Computed values

* AlH<sub>2</sub>(hexafluoroacetylacetonate) adsorbed on Rh(111), hfac: hexafluoroacetylacetonate: optB88-vdW//rev-vdW-DF2 (remark: the same calculation in rev-vdW-DF2 missed its lab check; some starts fell apart, so it may be short-lived) adsorption energy (negative if bound) -2.99 eV, formation energy (against Al(s), H2O(g), CH4(g), HF(g) and H2(g)) 5.32 eV